Compound; Space group; Case; Functional; Result
Ti5Ni15B; P4/mmm; -; PBE; maximum atom-resolved spin moment 0.090 μ_B
H4Pb2CuO4Cl2; P4mm; +2% biaxial strain in the (001) plane; PBEsol; "maximum atom-resolved spin moment 0.607 μ_B; strain energy Es 2.963 meV/atom; average in-plane stress (tensile positive) 1.827 GPa"